First-principles data

With HSE, we obtain for an As interstitial defect in HfO₂ [No. 29] (remark: the guest may have taken a host atom's site) a shortest As–Hf bond length, q = -3 of 2.46 Å.